Computed values

The removal of one surface atom as SiF(g) on 4H-SiC(0001), with one H on each top Si atom, after replacing 6.1 H per nm² by F (0.98 nm² cell) was studied in HSE06//r²SCAN+rVV10 (remark: not checked against measurements; an upper bound; on the hexagonally stacked one of this polytype's two terraces), where its lowest-energy removal cost among the sites examined, any ligands taken off the surface equals 9.55 eV.
Within HSE06//r²SCAN+rVV10, the removal of one surface atom as AlF3(g) on amorphous Al₂O₃ with 9.9 oxygen atoms per nm² of its clean surface exchanged for fluorine at 2 F per O (1.11 nm² cell) (remark: not checked against measurements; a rebuilt layer, which a real surface needn't reach; an upper bound; one patch of a glass that a learned potential made; the slab may be too thin) is found to have a lowest-energy removal cost among the sites examined, any ligands taken off the surface of 2.63 eV.
The removal of one surface atom as SiCl2(g) on Si(100)-p(2×2) + 1.7 HCl/nm², adsorbed on the bare buckled-dimer surface (1.18 nm² cell) was studied in r²SCAN+rVV10 (remark: not checked against measurements; an upper bound), where its lowest-energy removal cost among the sites examined, any ligands taken off the surface equals 5.49 eV.
Within RPBE//r²SCAN+rVV10, the removal of one surface atom as AlO(g) on initially bare NiAl(110), after adsorbing 17.3 O per nm² (0.92 nm² cell) (remark: not checked against measurements; a rebuilt layer, which a real surface needn't reach; an upper bound; its electronic state is in doubt; r2SCAN+rVV10's magnetism here may be an artefact) is found to have a lowest-energy removal cost among the sites examined, any ligands taken off the surface of 5.17 eV.
Within rev-vdW-DF2//r²SCAN+rVV10, the removal of one surface atom as RuO3(g) on Ru(101̄0) + 17.4 O/nm² (adsorbed on the bare surface) (0.92 nm² cell) (remark: not checked against measurements; a rebuilt layer, which a real surface needn't reach; an upper bound; r2SCAN+rVV10's magnetism here may be an artefact) is found to have a lowest-energy removal cost among the sites examined, any ligands taken off the surface of 5.10 eV.
Within r²SCAN+rVV10, the removal of one surface atom as CuF(g) on Cu(110) + 16.7 F/nm² (adsorbed on the bare surface) (0.72 nm² cell) (remark: not checked against measurements; a rebuilt layer, which a real surface needn't reach; an upper bound) is found to have a lowest-energy removal cost among the sites examined, any ligands taken off the surface of 3.77 eV.
Within r²SCAN+rVV10, the removal of one surface atom as GeH4(g) on H-covered Ge(100) at 4.7 H atoms/nm², starting from the clean p(2×2) buckled-dimer surface (1.28 nm² cell) (remark: not checked against measurements; an upper bound) is found to have a lowest-energy removal cost among the sites examined, any ligands taken off the surface of 4.40 eV.
The removal of one surface atom as H2O(g) on Y₂O₃(111) (bixbyite phase, hydroxylated, 3.1 μ-OH/nm²) + 2.1 adsorbed HF/nm² (1.94 nm² cell) was studied in rev-vdW-DF2//r²SCAN+rVV10 (remark: not checked against measurements; an upper bound), where its lowest-energy removal cost among the sites examined, any ligands taken off the surface equals 1.44 eV.
The removal of one surface atom as GaCl3(g) on GaN(0001) with 5.7 × 10¹⁴ HCl/cm² adsorbed on an initial termination of 75% Ga–OH and 25% Ga–H₂O (1.05 nm² cell) was studied in RPBE//r²SCAN+rVV10 (remark: not checked against measurements; a rebuilt layer, which a real surface needn't reach; an upper bound; the polar slab has an unscreened field; the starting surface has a lower form), where its lowest-energy removal cost among the sites examined, any ligands taken off the surface equals 0.95 eV.
The removal of one surface atom as SO(g) on O/ML-MoS₂ at 0.7 O per nm² (1.40 nm² cell) was studied in HSE06//r²SCAN+rVV10 (remark: not checked against measurements; an upper bound), where its lowest-energy removal cost among the sites examined, any ligands taken off the surface equals 3.43 eV.
Within HSE06//r²SCAN+rVV10, the removal of one surface atom as InF3(g) on initially bare bixbyite In2O3(111), after replacing 10.1 O per nm² by 2 F each (1.78 nm² cell) (remark: not checked against measurements; a rebuilt layer, which a real surface needn't reach; an upper bound) is found to have a lowest-energy removal cost among the sites examined, any ligands taken off the surface of 2.41 eV.
Within rev-vdW-DF2//r²SCAN+rVV10, the removal of one surface atom as Mo(g) on Mo(110), with half a layer of O in threefold hollows (2×1) (1.12 nm² cell) (remark: not checked against measurements; an upper bound) is found to have a lowest-energy removal cost among the sites examined, any ligands taken off the surface of 8.26 eV.
Within HSE06//r²SCAN+rVV10, the removal of one surface atom as TiF4(g) on anatase TiO₂(001) bearing 4.7 terminal OH groups per nm², after uptake of 6.2 HF per nm² (1.28 nm² cell) (remark: not checked against measurements; a rebuilt layer, which a real surface needn't reach; an upper bound) is found to have a lowest-energy removal cost among the sites examined, any ligands taken off the surface of 2.73 eV.
Within rev-vdW-DF2//r²SCAN+rVV10, the removal of one surface atom as AlO(g) on Al(111) + 3.6 O/nm² (adsorbed on the bare surface) (0.83 nm² cell) (remark: not checked against measurements; an upper bound) is found to have a lowest-energy removal cost among the sites examined, any ligands taken off the surface of 5.86 eV.
The removal of one surface atom as IrH(g) on Ir(111) + 5.2 H/nm² (adsorbed on the bare surface) (0.76 nm² cell) was studied in r²SCAN+rVV10 (remark: not checked against measurements; an upper bound), where its lowest-energy removal cost among the sites examined, any ligands taken off the surface equals 8.82 eV.
The removal of one surface atom as SiCl4(g) on β-Si3N4(0001) with 6.0 OH and 6.0 NH per nm², after replacing 6.0 OH per nm² by Cl (1.50 nm² cell) was studied in r²SCAN+rVV10 (remark: not checked against measurements; an upper bound; the starting surface has a lower form), where its lowest-energy removal cost among the sites examined, any ligands taken off the surface equals 8.41 eV.
Within rev-vdW-DF2//r²SCAN+rVV10, the removal of one surface atom as TiH(g) on H-covered TiN(100) at a coverage of 22.4 H atoms/nm², starting from the clean surface (0.71 nm² cell) (remark: not checked against measurements; a rebuilt layer, which a real surface needn't reach; an upper bound) is found to have a lowest-energy removal cost among the sites examined, any ligands taken off the surface of 7.82 eV.
Within rev-vdW-DF2//r²SCAN+rVV10, the removal of one surface atom as H2O(g) on amorphous Ta₂O₅ with OH (rearranged, 3.1 HF adsorbed per nm²) (1.27 nm² cell) (remark: not checked against measurements; an upper bound; one patch of a glass that a learned potential made) is found to have a lowest-energy removal cost among the sites examined, any ligands taken off the surface of 0.98 eV.
The removal of one surface atom as SiCl(g) on Si0.5Ge0.5(100)-(2×1), with one Cl on each dimer atom, after adsorbing 19.6 O per nm² (1.23 nm² cell) was studied in HSE06//r²SCAN+rVV10 (remark: not checked against measurements; a rebuilt layer, which a real surface needn't reach; an upper bound; one random arrangement of the alloy), where its lowest-energy removal cost among the sites examined, any ligands taken off the surface equals 12.76 eV.
The removal of one surface atom as ZnCl2(g) on OH-terminated a-InGaZnO₄ (rearranged) after substitution of Cl for 5.2 OH per nm² (1.16 nm² cell) was studied in HSE06//r²SCAN+rVV10 (remark: not checked against measurements; a rebuilt layer, which a real surface needn't reach; an upper bound; one patch of a glass that a learned potential made), where its lowest-energy removal cost among the sites examined, any ligands taken off the surface equals 2.76 eV.
The removal of one surface atom as AuBr(g) on Au(100) + 11.9 Br/nm² (adsorbed on the bare surface) (1.34 nm² cell) was studied in r²SCAN+rVV10 (remark: not checked against measurements; a rebuilt layer, which a real surface needn't reach; an upper bound), where its lowest-energy removal cost among the sites examined, any ligands taken off the surface equals 2.49 eV.
Within rev-vdW-DF2//r²SCAN+rVV10, the removal of one surface atom as MgCl2(g) on hydroxylated MgO(111), with 13.1 bridging OH per nm², after replacing 13.1 OH per nm² by Cl (0.92 nm² cell) (remark: not checked against measurements; a rebuilt layer, which a real surface needn't reach; an upper bound) is found to have a lowest-energy removal cost among the sites examined, any ligands taken off the surface of 2.74 eV.
Within HSE06//r²SCAN+rVV10, the removal of one surface atom as H2O(g) on HF-treated amorphous HfO₂ with 6.7 HF/nm² adsorbed on a surface that started with 6.7 OH/nm² (1.20 nm² cell) (remark: not checked against measurements; a rebuilt layer, which a real surface needn't reach; an upper bound; one patch of a glass that a learned potential made) is found to have a lowest-energy removal cost among the sites examined, any ligands taken off the surface of 0.68 eV.
Within r²SCAN+rVV10, the removal of one surface atom as GaF3(g) on rearranged form of fluorinated β-Ga2O3(010), with terminal F and bridging F, after replacing 2.2 O per nm² by 2 F each (1.37 nm² cell) (remark: not checked against measurements; a rebuilt layer, which a real surface needn't reach; an upper bound) is found to have a lowest-energy removal cost among the sites examined, any ligands taken off the surface of 3.81 eV.
The removal of one surface atom as NH3(g) on AlN(10-10), with one NH2 on each top Al and one H on each top N, after adsorbing 1.1 HF per nm² (0.93 nm² cell) was studied in r²SCAN+rVV10 (remark: not checked against measurements; an upper bound), where its lowest-energy removal cost among the sites examined, any ligands taken off the surface equals 0.41 eV.
The removal of one surface atom as H2O(g) on rearranged form of hydroxylated hexagonal La2O3(0001), with OH, after adsorbing 6.7 HCl per nm² (1.20 nm² cell) was studied in rev-vdW-DF2//r²SCAN+rVV10 (remark: not checked against measurements; a rebuilt layer, which a real surface needn't reach; an upper bound), where its lowest-energy removal cost among the sites examined, any ligands taken off the surface equals 0.80 eV.
The removal of one surface atom as SiF4(g) on siloxane-bridged (0001) surface of α-quartz SiO₂, initially bare, after substitution of 2 F for each of 1.4 O atoms per nm² (1.44 nm² cell) was studied in r²SCAN+rVV10 (remark: not checked against measurements; an upper bound), where its lowest-energy removal cost among the sites examined, any ligands taken off the surface equals 5.53 eV.